ZnFe₉Si₂ [I4/mmm, No. 139] by r²SCAN -> average partial charge on iron by Bader partitioning 0.05 e, average partial charge on zinc by Bader partitioning -0.07 e, average partial charge on silicon by Bader partitioning -0.21 e
CaThH4 [P4/mmm] by r²SCAN -> average partial charge on calcium by Bader partitioning 1.43 e, average partial charge on thorium by Bader partitioning 1.74 e, average partial charge on hydrogen by Bader partitioning -0.79 e
ZrSc₅P₆ [C2/m, No. 12] by r²SCAN (remark: metallic, and in good metals electrons carry most of the heat) -> B/G 1.44, speed of sound (longitudinal) 7.53 km s⁻¹, transverse elastic wave velocity v_t 4.52 km s⁻¹, average sound velocity 5.00 km s⁻¹, Debye temperature 561 K, glass limit of κ_lat 1.3 W/(m·K)
Mg2Pd3Cu3 [Pmmm] by r²SCAN -> interband imaginary permittivity ε″ at 0.5 eV 40, interband imaginary permittivity ε″ at 0.75 eV 53, interband imaginary permittivity ε″ at 1 eV 33, interband imaginary permittivity ε″ at 1.25 eV 36, interband imaginary permittivity ε″ at 1.5 eV 24, interband imaginary permittivity ε″ at 2 eV 17